{"formula": "Cd₂CaAs₂", "sg": "P3̄m1, no. 164", "xc": "r2SCAN+rVV10", "density-of-states mass of the electrons [mₑ]": 0.10, "electron mass in the lightest direction [mₑ]": 0.08, "electron mass in the heaviest direction [mₑ]": 0.21, "electrons' distance to the next band at their edge [eV]": 0.37, "density-of-states mass of the holes [mₑ]": 0.72, "hole mass in the lightest direction [mₑ]": 0.32}